amorphous Ga-Zn-O with Ga:Zn = 1:1, O atom (bonded to 2 Ga and 1 Zn; 3.10 Å from the defect) (the lower in coupling of 2 such) at an O vacancy (charge 0; the missing O was bonded to 1 Ga and 3 Zn; nearest metals Zn at 1.4 Å, Zn at 1.8 Å, Zn at 2.1 Å, Ga at 2.2 Å and Ga at 3.5 Å) by LAK on r²SCAN geometries (remark: such values missed their lab check; a learned potential made the glass; the sign means little, as η is near 1) -> ¹⁷O C_Q 4.97 MHz
wurtzite GaN (P63mc), Li on Ga's site, charge -2, C3v symmetry, local vibrational mode: the 5th highest of 7, mostly of atoms other than the defect's Li, in a phonon gap by r²SCAN -> fractional contribution to the kinetic energy of the mode from one nitrogen atom located 2.03 Å from the defect lithium 0.40, proportion of the vibrational mode's kinetic energy carried by an N neighbour 2.02 Å away from the Li of the defect (greatest share of 3 such neighbours) 0.10, mode kinetic energy fraction on N at 2.02 Å from the defect Li atom (2nd highest value among 3 such neighbors) 0.09, kinetic energy distribution (KED) fraction for the 3rd most contributing of 3 N atoms located 2.02 Å from the defect Li 0.09, mode kinetic energy fraction on the defect Li 0.07, fractional contribution of a nearby gallium atom to the kinetic energy of the mode (greater of 2 such contributions) 0.02
tetragonal SrTiO3 (I4/mcm), F on O's site next to Mg on Ti's site, charge 0, spin 1/2, on the O site with 4 Sr and 2 Ti at a mean 2.49 Å, about C1 symmetry, nucleus: O with 2 Ti at 1.93 to 2.00 Å and 2 Sr at 2.65 to 2.74 Å, 2.68 Å from the atom with the most spin by HSE06 (remark: this charge is never the stable one; some of the distortion may be the host's own) -> spin-up minus spin-down p occupation in the atom's PAW sphere 0.054 electrons
zinc-blende GeSi (F-43m), S on Ge's site, ordered model, neutral by r²SCAN (remark: rough, as its electronic state depends on the k-points) -> minimum sulfur–silicon separation r_min 2.39 angstrom, interatomic distance r between S and its 2nd–4th closest Si atoms 2.52 angstrom
the reaction Al(CH3)3Cl* + NiCl* → Al(CH3)2Cl* + Ni(CH3)Cl* on Ni(111) by harmonic transition-state theory on RPBE//rev-vdW-DF2 (remark: a bond is so stretched that an adsorbate may be little more than its pieces; the path may rise further; the path may not begin at the reactant's pose; only an estimate, as no saddle converged) -> log10 of the forward rate constant in s⁻¹ at 200 °C, per site at unit coverages 8.8, log10 of the forward rate constant in s⁻¹ at 300 °C, per site at unit coverages 9.4, log10 of the forward rate constant in s⁻¹ at 400 °C, per site at unit coverages 9.8
aqueous cleavage of the Hf-N bond of Hf(NH2)3-NHHf(NH2)3 (a cluster model of a nitrogen-rich nitride of Hf) by F⁻, 3 further explicit waters, etchant at 1 mol/L, a path on which the metal first binds the new group by r²SCAN-D4/SMD//B3LYP-D4 (remark: this method missed its lab check; another path, with a much lower barrier, may be taken instead; the metal has fewer neighbors than in many solids, so may react far more easily than its film; the metal may hold too few waters; ωB97M-V's barriers on metals are below measured ones; forms with a further bridge, which can be much lower, were left out) -> Gibbs energy of activation at 25 °C taken as the largest increase from the reactants or any preceding minimum 50.6 kJ/mol, log10 of the reaction rate per bond in 1/s from the Eyring equation at 25 °C with 1 M etchant 3.9
bixbyite In2O3 (No. 206), Os_In, charge +2, spin 3/2, on the In site with 6 O at a mean 2.18 Å, about S6 symmetry by DD-PBE0 on HSE06 geometries -> sum of In atomic spin populations 0.09 electrons, sum of O atomic spin populations 0.79 electrons, sum of Os atomic spin populations 2.12 electrons
the reaction CH3OH* → CH2OH* + H* on Ru(10-15) precovered with 1.2 dmbd per nm², 1.69 nm² cell, dmbd: 2,3-dimethylbutadiene by rev-vdW-DF2 (remark: not checked against measurements) -> ΔEr (each adsorbed species calculated separately) -0.53 eV
baddeleyite-type HfO2, (Sn_Hf + In_Hf) complex, charge -1, atom: In with 7 O at 2.10 to 2.39 Å, part of the defect by HSE06 ΔSCF on r²SCAN geometries (remark: such values missed their lab check, which had only other elements) -> ΔEB(In 3d) relative to In_Hf (q = -1) 0.02 eV
hafnon (HfSiO4), Co_Hf, in its lowest form at each charge by HSE06 (remark: not checked against measurements) -> Ω_rel for q = -1 with EF at the valence-band maximum -3.2 Å³, defect relaxation volume in charge state -1 at EF = E_CBM -7.2 Å³
amorphous In-Ga-Zn oxide (In:Ga:Zn = 1:3:6), O atom (bonded to 3 Zn; 3.10 Å from the defect) at an O vacancy (charge 0; the missing O was bonded to 1 Ga and 3 Zn; nearest metals Ga at 1.6 Å, Zn at 1.7 Å, Zn at 1.8 Å, Zn at 2.7 Å and Zn at 3.0 Å) by HSE06 on r²SCAN geometries (remark: such values missed their lab check; a learned potential made the glass) -> ¹⁷O C_Q 5.45 MHz
amorphous Si3N4 surface carrying 4.3 × 10¹⁴ NH2/cm² and 4.3 × 10¹⁴ NH/cm², band of the Si-N stretch of NH bonded to Hf and two Si (one mode per cell) at the reacting site after the step N-H* + Hf(NMe2)4 → N-Hf(NMe2)3* + HNMe2, 1.2 nm² cell by PBEsol (remark: not checked against measurements; one small patch, and a learned potential made the glass; the product may have lower forms; rough, from few k-points) -> in-plane IR intensity per cell (x + y) 390 km/mol